{"formula": "orthorhombic MgCa2P2", "sg": "Cmc21", "xc": "r2SCAN", "average Bader charge of Ca [e]": 1.43, "average Bader charge of Mg [e]": 1.58, "average Bader charge of P [e]": -2.23}
{"formula": "rhombohedral Al3CuSc2", "sg": "R-3m", "xc": "r2SCAN", "mean atomic volume [Å3/atom]": 17}
{"formula": "orthorhombic CuK2Cl2F2", "sg": "Cmce", "xc": "r2SCAN", "saturation magnetization [T]": 0.083}
{"formula": "tetragonal MnKP", "sg": "P4/nmm", "xc": "r2SCAN+rVV10 shifted to the HSE06 gap", "n∞": 2.65, "ε∞": 7.02, "589 nm refractive index": 3.16, "zero-frequency electronic birefringence Δn(0)": 0.260, "birefringence Δn at 589 nm": 0.558, "E_onset (direct absorption, α = 1/μm) [eV]": 2.16}
{"formula": "hexagonal Mn2Cs3H9", "sg": "P63/mmc", "xc": "r2SCAN", "shortest Mn–H bond length [Å]": 1.70, "shortest Cs–H bond length [Å]": 3.10}
{"formula": "monoclinic Co2Sr2O5", "sg": "Pm", "xc": "r2SCAN+U", "magnetic moment per atom [μB per atom]": 0.0}
{"formula": "orthorhombic Ni3Ca2Ge2", "sg": "Pmma", "xc": "r2SCAN", "elastic constant C11 [GPa]": 110, "elastic constant C12 [GPa]": 64.3, "elastic constant C13 [GPa]": 67.3, "elastic constant C22 [GPa]": 182, "elastic constant C23 [GPa]": 39.8, "elastic constant C33 [GPa]": 126}
{"formula": "Ba6Zn5In", "sg": "Cmmm", "xc": "r2SCAN", "imaginary part of the dielectric constant due to interband transitions at 3 eV": 3.5, "imaginary part of the dielectric constant due to interband transitions at 5 eV": 2.8}
{"formula": "Bi2MgO4", "sg": "C2/m", "xc": "r2SCAN", "dE_g/dP [meV/GPa]": -22.5, "calculated slope of Eg versus the natural logarithm of volume [eV]": 1.27, "bulk modulus (K) [GPa]": 56.5}
{"formula": "cubic UCrBa2O6", "sg": "Fm-3m", "xc": "r2SCAN+U", "largest sphere-integrated spin magnetic moment [μ_B]": 2.44}
{"formula": "half-Heusler PbAuHo", "xc": "r2SCAN", "remark": "4f levels left out", "calculated band gap [eV]": 0.0}
{"formula": "triclinic C6H18N16O6", "sg": "P-1", "xc": "r2SCAN+rVV10 shifted to the HSE06 gap", "calculated absorption onset relative to the band gap [eV]": 0.03, "E_onset (direct absorption, α = 10/μm) [eV]": 2.90, "coefficient of direct absorption for 589 nm light [per μm]": 0.00, "photovoltaic efficiency limit of a 0.5 μm film from direct optical transitions [%]": 5.8}
{"formula": "orthorhombic Cs5SbO4F2", "sg": "Amm2", "xc": "r2SCAN+rVV10", "electron effective mass for density of states calculations [m_0]": 0.51, "effective density of states in the conduction band at 300 K [cm^-3]": 9.2e+18, "energy separation between the two lowest conduction bands [eV]": 1.44, "hole effective mass [m_0]": 3.4, "density of states effective mass of holes [m_0]": 8.0, "effective density of states in the valence band at 300 K [cm^-3]": 5.7e+20}
{"formula": "orthorhombic ZnCu4Ge", "sg": "Cmcm", "xc": "r2SCAN", "DOS at the Fermi level [per eV per atom]": 0.35}
{"formula": "monoclinic silver antimony selenide", "sg": "Cm", "xc": "HSE06", "calculated band gap [eV]": 0.0, "lab value": "AgSbSe2 (Fm-3m): band gap 0.58 eV (298 K)"}
{"formula": "Cu3O3F", "sg": "P-1", "xc": "r2SCAN shifted to the HSE06 gap", "refractive index n at 43° from [010] (λ = 589 nm)": 2.44, "index of refraction at 589 nm along a principal axis tilted 33° from a": 3.35, "refractive index n at 56° from [010] (λ = 589 nm)": 3.88}
{"formula": "triclinic LaNpO6H2", "sg": "P-1", "xc": "r2SCAN shifted to the HSE06 gap", "refractive index at 61° from [001] at a wavelength of 589 nm": 1.82, "index of refraction at 589 nm along a principal axis tilted 27° from a": 2.09, "refractive index at 52° from [001] at a wavelength of 589 nm": 2.12}
{"formula": "rhombohedral BiNd3Tl4S8", "sg": "R-3m", "xc": "r2SCAN+rVV10 shifted to the HSE06 gap", "n∞": 2.79, "ε∞": 7.76, "589 nm refractive index": 3.10, "zero-frequency electronic birefringence Δn(0)": 0.020, "birefringence Δn at 589 nm": 0.021, "E_onset (direct absorption, α = 1/μm) [eV]": 2.54}
{"formula": "monoclinic Nb2ScMgN4", "sg": "P2/m", "xc": "r2SCAN", "elastic constant C46 [GPa]": 33.2}
{"formula": "Sc2Mo3Ge4", "sg": "Pnma", "xc": "r2SCAN", "Sc 3d contribution to N(EF) in states per eV per Sc atom": 0.37, "Mo 4d contribution to N(EF) in states per eV per Mo atom": 0.60, "Ge 4s contribution to N(EF) in states per eV per Ge atom": 0.006, "Ge 4p contribution to N(EF) in states per eV per Ge atom": 0.079}
{"formula": "orthorhombic AlY2Sb", "sg": "Amm2", "xc": "r2SCAN+rVV10", "bulk modulus [GPa]": 74}
{"formula": "monoclinic NiFe", "sg": "Cm", "xc": "r2SCAN", "average Bader charge of Fe [e]": 0.28, "average Bader charge of Ni [e]": -0.28}
{"formula": "rhombohedral BiSr3O6", "sg": "R-3", "xc": "r2SCAN", "Curie temperature [K]": 83, "mean-field ordering temperature [K]": 115, "Curie–Weiss temperature [K]": 115, "bandwidth of the spin-wave dispersion [meV]": 525}
{"formula": "CaAs4", "sg": "P41212", "xc": "r2SCAN+rVV10", "mean atomic volume [Å3/atom]": 27}